First-principles data

* SnxTi1−xO2 (x = 0.119) in P42/mnm, #136, disordered solid solution: HSE06 calculated band gap 3.5 eV
* LaTixGa1−xO3 (x = 0.625) in Pnma, #62, disordered solid solution: HSE06 calculated band gap 2.1 eV
* Sr2V0.5Mn0.5O4 in I4/mmm, random alloy: HSE06 calculated band gap 1.8 eV
* GaSb1−xPx (x = 0.889) in F-43m, #216, disordered solid solution: HSE06 calculated band gap 2.0 eV
* MgSe1−xSx (x = 0.622) in F-43m, #216, disordered solid solution: HSE06 calculated band gap 4.0 eV
* Sr1.5Ca0.5CuO3 in Immm, random alloy: HSE06 calculated band gap 3.1 eV
* ZnSn(Sb1−xAsx)2 (x = 0.896) in I-42d, #122, disordered solid solution: HSE06 calculated band gap 0.7 eV
* Ag0.312Cu2.688PS4 in Pmn21, #31, disordered solid solution: HSE06 calculated band gap 2.3 eV
* Zr5MgN6 in C2/m, #12: r²SCAN calculated band gap 0.0 eV
* VxTi1−xO2 (x = 0.375) in Pmma, #51, disordered solid solution: HSE06 (remark: The cell didn't keep the structure that is given, since the atoms of one kind of site moved 0.10 Å together, so its values are those of a distorted form) calculated band gap 2.2 eV
* AlxPd1−xF3 (x = 0.5) in R-3c, #167, disordered solid solution: HSE06 calculated band gap 2.1 eV
* Cd0.743Zn0.257Se in F-43m, random alloy: HSE06 calculated band gap 1.7 eV